Simulation summary

crystal & symmetry & case & functional & remark & result \\
\hline
In3 Ni2 & P-3m1 & (10-10) surface plane, 7.7 Å thin film & DFT-PBE & - & surface energy 1.12 J/m² \\
Al3 As3 In1 N1 & Cm & V_As^× (site 1 of 2), 32-atom host supercell & DFT-PBEsol & doubtful & net spin moment of the cell 0.334 μB; largest spin moment on one atom 0.021 μB \\